DFT results

Within DFT-r2SCAN, an O atom (bonded to 2 In, 1 Ga and 1 Zn; 3.48 Å from the defect) at interstitial H (charge +1; as a hydroxyl; nearest metals Zn at 2.3 Å, Zn at 2.4 Å, Zn at 2.5 Å, In at 2.5 Å and In at 2.7 Å) in amorphous InGaZnO4 (a-InGaZnO4) (remark: not checked against measurements; a learned potential made the glass; without the cell's charged background, about 0.2 eV higher per unit of positive charge; with the core hole its sign may differ) is found to have an initial-state chemical shift of the O 1s binding energy from its mean in the defect-free film of 0.35 eV and an O 1s binding energy shift in the initial-state approximation, relative to the same atom without the defect of 0.14 eV.
Within DFT-r2SCAN, an O atom (bonded to 2 In and 1 Ga; 3.42 Å from the defect) at an O vacancy (charge 0; the missing O was bonded to 1 In and 3 Zn; nearest metals In at 1.7 Å, Zn at 2.0 Å, Zn at 2.3 Å, Zn at 2.5 Å and Zn at 3.4 Å) in a-InGaZnO (In:Ga:Zn = 3:1:2) (remark: not checked against measurements; a learned potential made the glass; it may ionize in a larger cell; with the core hole its sign may differ) is found to have an initial-state chemical shift of the O 1s binding energy from its mean in the defect-free film of -0.13 eV and an O 1s binding energy shift in the initial-state approximation, relative to the same atom without the defect of -0.11 eV.
An O atom (bonded to 1 Ga and 3 Zn; 3.00 Å from the defect) at an O vacancy holding one H (charge -1; as H on metal; the missing O was bonded to 1 In, 1 Ga and 2 Zn; nearest metals In at 1.7 Å, In at 2.1 Å, Zn at 2.2 Å, Ga at 2.7 Å and Zn at 3.2 Å) in a-InGaZnO (In:Ga:Zn = 1:1:2) was studied in DFT-r2SCAN (remark: not checked against measurements; a learned potential made the glass; metals trap two of the electrons, and in HSE06 such forms are almost never as stable as charge +1; includes a lasting rearrangement of the glass; without the cell's charged background, about 0.2 eV higher per unit of positive charge; with the core hole its sign may differ), where its initial-state chemical shift of the O 1s binding energy from its mean in the defect-free film equals 0.06 eV and its O 1s binding energy shift in the initial-state approximation, relative to the same atom without the defect equals 0.15 eV.
An O atom (bonded to 3 In and 1 Zn; 2.54 Å from the defect) at an O vacancy (charge 0; the missing O was bonded to 4 In; nearest metals In at 1.6 Å, In at 2.0 Å, In at 2.2 Å, In at 2.6 Å and Ga at 3.7 Å) in a-InGaZnO (In:Ga:Zn = 4:1:1) was studied in DFT-r2SCAN (remark: not checked against measurements; a learned potential made the glass; it may ionize in a larger cell; with the core hole its sign may differ), where its initial-state chemical shift of the O 1s binding energy from its mean in the defect-free film equals 0.13 eV and its O 1s binding energy shift in the initial-state approximation, relative to the same atom without the defect equals 0.34 eV.